formula & symmetry & method & lowest zone-centre optic mode frequency (negative when imaginary) [cm-1] \\
\hline
intermetallic TiAgZnAl & Pmmm, no. 47 & LDA & 120.0 \\
HgSrAsI & R-3m, no. 166 & rVV10 & 14.86 \\